First-principles data

CuFeSe$_{2}$ (P$\bar{4}$2m) | DFT (r2SCAN) | heat of formation: -0.39 eV per atom
LaB4 (P4/mbm) | BLYP | heat of formation: -0.53 eV per atom
LiIO3 (P63) | RPBE | heat of formation: -0.79 eV per atom; vs expt.: formation enthalpy = -120.31 kcal/mol (298 K)
FeGe(OH)$_{6}$ (P1) | DFT-LDA | heat of formation: -1.40 eV per atom